With DFT (PBEsol), we obtain for Zr$_2$IrCo$_3$ in R-3m a K$_0$ of 225 GPa.
Calculations on SnGe2SiO8 in P-4 with DFT (PBEsol) yield a volume per atom of 17 Å³ per atom.
With DFT (PBEsol), we obtain for Hf2SiN in P63/mmc a DOS within ~0.2 eV of E$_F$ of 0.333 states/eV per atom.
With PET-MAD-S 1.6 (machine-learned potential), we obtain for Sr$_2$In$_2$Al$_2$Te$_5$Se$_3$ in P1 a volume per atom of 33 Å³ per atom.